Task: estimate the r²SCAN+rVV10 result for the reaction O-[C8H11O2Si]* + HfCl4 → O-HfCl3* + [C8H11O2Si]Cl at a full inhibitor layer of trimethoxy(phenyl)silane (bound by SiPh(OMe)3 + H* → SiC8H11O2* + CH4O; 2.1 per nm²), less one molecule per cell, on a-SiO₂ slab with 4.1 surface OH per nm² (1.45 nm² cell) (remark: one patch of a glass that a learned potential made; the reference layer relaxed to a lower form; the slab has a lower form).
Answer: net Bader charge of the reacting O atom at the TS -1.55 e, net Bader charge of the reacting Si atom at the TS 3.10 e, net Bader charge of the reacting Hf atom at the TS 2.51 e and net Bader charge of the reacting Cl atom at the TS -0.72 e